Calculations on the dissociation of adsorbed CHCCHC into adsorbed CCHCC and H on Ir(211) with harmonic transition-state theory on rev-vdW-DF2 (remark: this method missed its lab check on barriers) yield a log10(k1/s⁻¹), forward step, T = 200 °C of 3.2, a log10(k1/s⁻¹), forward step, T = 300 °C of 5.0, a log10(k1/s⁻¹), forward step, T = 400 °C of 6.3 and a log10 kb (s⁻¹ per site, unit coverages) at 300 °C of 4.9. Calculations on the decomposition of adsorbed SiClOC(CH3)(CHC(CH3)(O)) to adsorbed acetylacetonate and adsorbed SiCl on the silicon-terminated (011) surface of PtSi (indexed with b < a < c) (acac: acetylacetonate) with harmonic transition-state theory on r2SCAN+rVV10//rev-vdW-DF2 (remark: the same calculation in rev-vdW-DF2 missed its lab check on barriers; the barrier may be too low, as DFT didn't follow the whole path) yield a log10(k1/s⁻¹), forward step, T = 200 °C of -4.9, a log10(k1/s⁻¹), forward step, T = 300 °C of -1.4, a log10(k1/s⁻¹), forward step, T = 400 °C of 1.1 and a log10 kb (s⁻¹ per site, unit coverages) at 300 °C of 4.1.